gaseous Cu(OH)(iPr-amd), name: (N,N'-diisopropylacetamidinato)(hydroxo)copper by binary-encounter-Bethe (BEB) theory on G0W0 levels//ωB97X-D3(BJ) (remark: not checked against measurements) => total ionisation cross section σ_ion for 8 eV electrons 0.0228 Å², total ionisation cross section σ_ion for 10 eV electrons 0.387 Å², total ionisation cross section σ_ion for 12 eV electrons 1.19 Å², total ionisation cross section σ_ion for 15 eV electrons 3.74 Å², total ionisation cross section σ_ion for 20 eV electrons 9.77 Å², total ionisation cross section σ_ion for 30 eV electrons 19.1 Å²
gaseous MoO(NMe2)2, name: bis(dimethylamido)oxomolybdenum by binary-encounter-Bethe (BEB) theory on G0W0 levels//ωB97X-D3(BJ) (remark: not checked against measurements) => total ionisation cross section σ_ion for 8 eV electrons 0.534 Å², total ionisation cross section σ_ion for 10 eV electrons 1.37 Å², total ionisation cross section σ_ion for 12 eV electrons 2.54 Å², total ionisation cross section σ_ion for 15 eV electrons 4.98 Å², total ionisation cross section σ_ion for 20 eV electrons 10.1 Å², total ionisation cross section σ_ion for 30 eV electrons 17.5 Å²
gaseous IrCp, name: (cyclopentadienyl)iridium by binary-encounter-Bethe (BEB) theory on G0W0 levels//ωB97X-D3(BJ) (remark: not checked against measurements) => total ionisation cross section σ_ion for 8 eV electrons 0.560 Å², total ionisation cross section σ_ion for 10 eV electrons 2.09 Å², total ionisation cross section σ_ion for 12 eV electrons 3.90 Å², total ionisation cross section σ_ion for 15 eV electrons 6.63 Å², total ionisation cross section σ_ion for 20 eV electrons 11.0 Å², total ionisation cross section σ_ion for 30 eV electrons 16.7 Å²
gaseous Ir(iPr-amd)(CO), name: carbonyl(N,N'-diisopropylacetamidinato)iridium by binary-encounter-Bethe (BEB) theory on G0W0 levels//ωB97X-D3(BJ) (remark: not checked against measurements) => total ionisation cross section σ_ion for 8 eV electrons 0.493 Å², total ionisation cross section σ_ion for 10 eV electrons 2.00 Å², total ionisation cross section σ_ion for 12 eV electrons 3.76 Å², total ionisation cross section σ_ion for 15 eV electrons 7.63 Å², total ionisation cross section σ_ion for 20 eV electrons 15.9 Å², total ionisation cross section σ_ion for 30 eV electrons 27.6 Å²
gaseous IrCp(C2H4)(CO), name: carbonyl(cyclopentadienyl)(ethylene)iridium by binary-encounter-Bethe (BEB) theory on G0W0 levels//ωB97X-D3(BJ) (remark: not checked against measurements) => total ionisation cross section σ_ion for 8 eV electrons 0.0984 Å², total ionisation cross section σ_ion for 10 eV electrons 1.09 Å², total ionisation cross section σ_ion for 12 eV electrons 2.79 Å², total ionisation cross section σ_ion for 15 eV electrons 5.78 Å², total ionisation cross section σ_ion for 20 eV electrons 11.7 Å², total ionisation cross section σ_ion for 30 eV electrons 20.2 Å²
gaseous WCl2(NH2), name: amidodichlorotungsten by binary-encounter-Bethe (BEB) theory on G0W0 levels//ωB97X-D3(BJ) (remark: not checked against measurements) => total ionisation cross section σ_ion for 8 eV electrons 0.00583 Å², total ionisation cross section σ_ion for 10 eV electrons 0.389 Å², total ionisation cross section σ_ion for 12 eV electrons 1.03 Å², total ionisation cross section σ_ion for 15 eV electrons 3.35 Å², total ionisation cross section σ_ion for 20 eV electrons 7.10 Å², total ionisation cross section σ_ion for 30 eV electrons 11.8 Å²
gaseous Fe(NO), name: nitrosyliron by binary-encounter-Bethe (BEB) theory on G0W0 levels//ωB97X-D3(BJ) (remark: not checked against measurements; a ground state's spin is unsure; spin-contaminated) => total ionisation cross section σ_ion for 8 eV electrons 0.103 Å², total ionisation cross section σ_ion for 10 eV electrons 0.579 Å², total ionisation cross section σ_ion for 12 eV electrons 1.13 Å², total ionisation cross section σ_ion for 15 eV electrons 1.95 Å², total ionisation cross section σ_ion for 20 eV electrons 3.29 Å², total ionisation cross section σ_ion for 30 eV electrons 5.20 Å²
gaseous BMe2(AsH3), name: (arsine)dimethylboron by binary-encounter-Bethe (BEB) theory on G0W0 levels//ωB97X-D3(BJ) (remark: not checked against measurements) => total ionisation cross section σ_ion for 8 eV electrons 0.624 Å², total ionisation cross section σ_ion for 10 eV electrons 1.14 Å², total ionisation cross section σ_ion for 12 eV electrons 1.76 Å², total ionisation cross section σ_ion for 15 eV electrons 3.45 Å², total ionisation cross section σ_ion for 20 eV electrons 7.09 Å², total ionisation cross section σ_ion for 30 eV electrons 11.8 Å²
gaseous TiEtCl2, name: dichloro(ethyl)titanium by binary-encounter-Bethe (BEB) theory on Hartree-Fock orbitals with an ωB97M-V threshold (remark: not checked against measurements) => total ionisation cross section σ_ion for 8 eV electrons 0.00326 Å², total ionisation cross section σ_ion for 10 eV electrons 0.129 Å², total ionisation cross section σ_ion for 12 eV electrons 0.415 Å²
gaseous Si(NEt2), name: (diethylamido)silicon by binary-encounter-Bethe (BEB) theory on G0W0 levels//ωB97X-D3(BJ) (remark: not checked against measurements) => total ionisation cross section σ_ion for 8 eV electrons 0.429 Å², total ionisation cross section σ_ion for 10 eV electrons 1.05 Å², total ionisation cross section σ_ion for 12 eV electrons 2.00 Å², total ionisation cross section σ_ion for 15 eV electrons 3.92 Å², total ionisation cross section σ_ion for 20 eV electrons 7.93 Å², total ionisation cross section σ_ion for 30 eV electrons 13.5 Å²
gaseous MnCp(CO)2(OH2), name: aquadicarbonyl(cyclopentadienyl)manganese by binary-encounter-Bethe (BEB) theory on G0W0 levels//ωB97X-D3(BJ) (remark: not checked against measurements) => total ionisation cross section σ_ion for 8 eV electrons 0.283 Å², total ionisation cross section σ_ion for 10 eV electrons 1.12 Å², total ionisation cross section σ_ion for 12 eV electrons 2.18 Å², total ionisation cross section σ_ion for 15 eV electrons 4.23 Å², total ionisation cross section σ_ion for 20 eV electrons 9.08 Å², total ionisation cross section σ_ion for 30 eV electrons 16.7 Å²
gaseous As(SH)2, name: bis(sulfanyl)arsenic by binary-encounter-Bethe (BEB) theory on G0W0 levels//ωB97X-D3(BJ) (remark: not checked against measurements) => total ionisation cross section σ_ion for 8 eV electrons 0.0514 Å², total ionisation cross section σ_ion for 10 eV electrons 0.436 Å², total ionisation cross section σ_ion for 12 eV electrons 1.47 Å², total ionisation cross section σ_ion for 15 eV electrons 3.60 Å², total ionisation cross section σ_ion for 20 eV electrons 6.84 Å², total ionisation cross section σ_ion for 30 eV electrons 10.7 Å²
gaseous Zn(iBu), name: isobutylzinc by binary-encounter-Bethe (BEB) theory on G0W0 levels//ωB97X-D3(BJ) (remark: not checked against measurements) => total ionisation cross section σ_ion for 8 eV electrons 0.192 Å², total ionisation cross section σ_ion for 10 eV electrons 0.592 Å², total ionisation cross section σ_ion for 12 eV electrons 1.19 Å², total ionisation cross section σ_ion for 15 eV electrons 2.88 Å², total ionisation cross section σ_ion for 20 eV electrons 6.16 Å², total ionisation cross section σ_ion for 30 eV electrons 10.8 Å²
gaseous Co(CO)(NO)(NMe3), name: carbonyl(nitrosyl)(trimethylamine)cobalt by binary-encounter-Bethe (BEB) theory on G0W0 levels//ωB97X-D3(BJ) (remark: not checked against measurements; spin-contaminated) => total ionisation cross section σ_ion for 8 eV electrons 0.149 Å², total ionisation cross section σ_ion for 10 eV electrons 0.831 Å², total ionisation cross section σ_ion for 12 eV electrons 1.59 Å², total ionisation cross section σ_ion for 15 eV electrons 2.91 Å², total ionisation cross section σ_ion for 20 eV electrons 6.96 Å², total ionisation cross section σ_ion for 30 eV electrons 13.6 Å²
gaseous B(PH3), name: (phosphine)boron by binary-encounter-Bethe (BEB) theory on G0W0 levels//ωB97X-D3(BJ) (remark: not checked against measurements; a ground state's spin is unsure) => total ionisation cross section σ_ion for 8 eV electrons 0.175 Å², total ionisation cross section σ_ion for 10 eV electrons 0.889 Å², total ionisation cross section σ_ion for 12 eV electrons 1.67 Å², total ionisation cross section σ_ion for 15 eV electrons 2.62 Å², total ionisation cross section σ_ion for 20 eV electrons 4.48 Å², total ionisation cross section σ_ion for 30 eV electrons 6.73 Å²
gaseous Ir(iPr-amd)(CO)2, name: dicarbonyl(N,N'-diisopropylacetamidinato)iridium by binary-encounter-Bethe (BEB) theory on G0W0 levels//ωB97X-D3(BJ) (remark: not checked against measurements) => total ionisation cross section σ_ion for 8 eV electrons 0.115 Å², total ionisation cross section σ_ion for 10 eV electrons 1.14 Å², total ionisation cross section σ_ion for 12 eV electrons 2.73 Å², total ionisation cross section σ_ion for 15 eV electrons 6.39 Å², total ionisation cross section σ_ion for 20 eV electrons 14.9 Å², total ionisation cross section σ_ion for 30 eV electrons 27.4 Å²
gaseous Si(NEt2)2, name: bis(diethylamido)silicon by binary-encounter-Bethe (BEB) theory on G0W0 levels//ωB97X-D3(BJ) (remark: not checked against measurements) => total ionisation cross section σ_ion for 8 eV electrons 0.0637 Å², total ionisation cross section σ_ion for 10 eV electrons 0.907 Å², total ionisation cross section σ_ion for 12 eV electrons 2.07 Å², total ionisation cross section σ_ion for 15 eV electrons 5.29 Å², total ionisation cross section σ_ion for 20 eV electrons 12.5 Å², total ionisation cross section σ_ion for 30 eV electrons 22.9 Å²
gaseous Cu(Me-amd)2, name: bis(N,N'-dimethylacetamidinato)copper by binary-encounter-Bethe (BEB) theory on Hartree-Fock orbitals with an ωB97M-V threshold (remark: not checked against measurements) => total ionisation cross section σ_ion for 8 eV electrons 0.239 Å², total ionisation cross section σ_ion for 10 eV electrons 1.04 Å², total ionisation cross section σ_ion for 12 eV electrons 2.01 Å², total ionisation cross section σ_ion for 15 eV electrons 4.36 Å², total ionisation cross section σ_ion for 20 eV electrons 10.4 Å², total ionisation cross section σ_ion for 30 eV electrons 19.9 Å²
gaseous Al(MeCp), name: (methylcyclopentadienyl)aluminium by binary-encounter-Bethe (BEB) theory on G0W0 levels//ωB97X-D3(BJ) (remark: not checked against measurements) => total ionisation cross section σ_ion for 8 eV electrons 0.0412 Å², total ionisation cross section σ_ion for 10 eV electrons 1.16 Å², total ionisation cross section σ_ion for 12 eV electrons 2.59 Å², total ionisation cross section σ_ion for 15 eV electrons 4.79 Å², total ionisation cross section σ_ion for 20 eV electrons 8.89 Å², total ionisation cross section σ_ion for 30 eV electrons 14.3 Å²
gaseous B(OiPr)2, name: diisopropoxoboron by binary-encounter-Bethe (BEB) theory on G0W0 levels//ωB97X-D3(BJ) (remark: not checked against measurements) => total ionisation cross section σ_ion for 8 eV electrons 0.0252 Å², total ionisation cross section σ_ion for 10 eV electrons 0.257 Å², total ionisation cross section σ_ion for 12 eV electrons 0.608 Å², total ionisation cross section σ_ion for 15 eV electrons 2.39 Å², total ionisation cross section σ_ion for 20 eV electrons 7.20 Å², total ionisation cross section σ_ion for 30 eV electrons 14.6 Å²
gaseous Ge(NMe2)2, name: bis(dimethylamido)germanium by binary-encounter-Bethe (BEB) theory on G0W0 levels//ωB97X-D3(BJ) (remark: not checked against measurements) => total ionisation cross section σ_ion for 8 eV electrons 0.0186 Å², total ionisation cross section σ_ion for 10 eV electrons 0.739 Å², total ionisation cross section σ_ion for 12 eV electrons 1.84 Å², total ionisation cross section σ_ion for 15 eV electrons 3.97 Å², total ionisation cross section σ_ion for 20 eV electrons 8.67 Å², total ionisation cross section σ_ion for 30 eV electrons 15.3 Å²
gaseous Ga(OH)(Me-amd)2, name: bis(N,N'-dimethylacetamidinato)(hydroxo)gallium by binary-encounter-Bethe (BEB) theory on G0W0 levels//ωB97X-D3(BJ) (remark: not checked against measurements) => total ionisation cross section σ_ion for 8 eV electrons 0.0778 Å², total ionisation cross section σ_ion for 10 eV electrons 0.897 Å², total ionisation cross section σ_ion for 12 eV electrons 2.43 Å², total ionisation cross section σ_ion for 15 eV electrons 5.78 Å², total ionisation cross section σ_ion for 20 eV electrons 13.6 Å², total ionisation cross section σ_ion for 30 eV electrons 25.0 Å²
gaseous AlMe2, name: dimethylaluminium by binary-encounter-Bethe (BEB) theory on G0W0 levels//ωB97X-D3(BJ) (remark: not checked against measurements) => total ionisation cross section σ_ion for 8 eV electrons 0.147 Å², total ionisation cross section σ_ion for 10 eV electrons 0.575 Å², total ionisation cross section σ_ion for 12 eV electrons 1.18 Å², total ionisation cross section σ_ion for 15 eV electrons 2.48 Å², total ionisation cross section σ_ion for 20 eV electrons 5.05 Å², total ionisation cross section σ_ion for 30 eV electrons 8.22 Å²
gaseous BCl2(NH3), name: amminedichloroboron by binary-encounter-Bethe (BEB) theory on G0W0 levels//ωB97X-D3(BJ) (remark: not checked against measurements) => total ionisation cross section σ_ion for 8 eV electrons 0.188 Å², total ionisation cross section σ_ion for 10 eV electrons 0.534 Å², total ionisation cross section σ_ion for 12 eV electrons 1.10 Å², total ionisation cross section σ_ion for 15 eV electrons 2.89 Å², total ionisation cross section σ_ion for 20 eV electrons 5.70 Å², total ionisation cross section σ_ion for 30 eV electrons 9.58 Å²